According to r2SCAN+rVV10, Tl2TcBr6 (Fm-3m) has a sizes of spin moments (with spin-orbit coupling, Tc) of 2.15 μB. According to DFT (r2SCAN), PtRhF₆ (P1̄, No. 2) has a sizes of spin moments (with spin-orbit coupling, Pt) of 0.51 μB. At the r2SCAN+U level, BiCrPaO₅ (C2/c, No. 15) shows a sizes of spin moments (with spin-orbit coupling, Cr) of 2.85 μB. At the DFT (r2SCAN) level, RbCrIO₆ (C2, No. 5) shows a sizes of spin moments (with spin-orbit coupling, Cr) of 1.62 μB.